TiSSe, sheet by DFT-r2SCAN => average DOS within approximately ±0.2 eV of the Fermi level 0.128 states/eV per atom
Fe$_{2}$CoNi (Cm), under 2.5 GPa by DFT-PBE => net magnetization 1.84 μ_B/atom
Sn$_{4}$S$_{5}$Se$_{3}$ (P3m1), +1% (0001) biaxial strain by PBE+D3(BJ) => strain component in the direction normal to (0001) -0.866 %
MnCl2 (C2/m) by PBE+D2 => net magnetization 0.00 μ_B/atom